compound, symmetry, functional, remark, calculated VBM–CBM gap [eV]
samarium bismuth oxide SmBiO₄, "C2/c, monoclinic", HSE06, 4f levels left out, 2.25